First-principles data

MACE-MPA-0 (machine-learned potential) run on Cu₂CsP (space group I4₁/amd) (remark: without LO-TO splitting) finished: top zone-centre optical mode = 449 cm^-1